With r2SCAN meta-GGA, we obtain for Sc₂Pd₃AgSi₄ (#129) a net magnetic moment μ of 0.00 μB per atom. With r2SCAN meta-GGA, we obtain for Ni₅Fe₄S₈ (#216) a net magnetic moment μ of 0.05 μB per atom. Calculations on FeIrCl6 (P-31c) with r2SCAN+U+rVV10 yield a density ρ of 4.28 g/cm^3 and an energy relative to competing phases of -5 meV per atom. Calculations on ErCrO3 (Pnma) with DFT (PBE) yield a K0 of 194 GPa. Calculations on Mn₄Pd₉O₂₆ (#12) with r2SCAN+U yield a density ρ of 6.48 g/cm^3 and an energy relative to competing phases of 24 meV per atom. With r2SCAN+rVV10, we obtain for LuAl3Se6 (P622) a formation enthalpy of -1.21 eV/atom. Calculations on LuNiAl (#189) with r2SCAN meta-GGA yield an elastic shear modulus of 40 GPa and an E-modulus of 108 GPa. With HSE06 hybrid DFT, we obtain for NH₄Cu₂F₅ (#9) a calculated energy band gap of 4.66 eV.